Computed values

With HSEsol, we obtain for CLaN3Th3 (space group Pm-3m, No. 221) an enthalpy of formation of -1.36 eV/atom.

Calculations on a (105)-oriented B2MoRe surface (space group I4_1md, No. 109) with r2SCAN yield an E_surf of 2.34 J m⁻².

With r2SCAN, we obtain for a (111)-oriented B2Ta2W surface (space group P4/mbm, No. 127) a work function of 4.64 eV.

Calculations on HfLa2O5 (space group Pnma, No. 62) with G0W0@r2SCAN yield a bandgap calculated with G0W0 of 6.09 eV.